According to PBEsol (partly with r2SCAN force constants) + T-matrix and Boltzmann transport, a vanadium atom occupying an Al lattice site in alpha-Al<sub>2</sub>O<sub>3</sub> (charge state +2, free-carrier scattering neglected, directionally averaged) (remark: the same calculation in r2SCAN missed its lab check on dopants that give free carriers; the defect's scattering is probably a little low) has a defect density threshold for 10% suppression of κ<sub>ph</sub> at T = 300 K of 4.6e+19 cm^-3 and a defect density threshold for 50% suppression of κ<sub>ph</sub> at T = 300 K of 8.7e+20 cm^-3.